Calculated properties

Crystal & System & Functional & Result \\
\hline
gaseous SiMe3(NCO)⁺ & doublet, cation of: (isocyanato)trimethylsilane & ωB97X-D3(BJ) & largest C-Si-N angle 115 degrees \\
gaseous SiMe3(Me-amd)⁺ & doublet, cation of: (N,N'-dimethylacetamidinato)trimethylsilane & ωB97X-D3(BJ) & largest C-Si-N angle 155 degrees; N-Si-N angle 52 degrees \\